Calculations on trigonal Pt₃S₂Se₄ in P3m1, no. 156 with PBE+D3(BJ) yield a lattice constant a of 3.709 Å, a lattice constant c of 14.26 Å, a density of 9.436 g/cm³, a mean distance to the nearest neighbour of 2.477 Å, a shortest distance from Se to its first shell of neighbours of 2.501 Å and a longest distance from Se to its first shell of neighbours of 2.512 Å.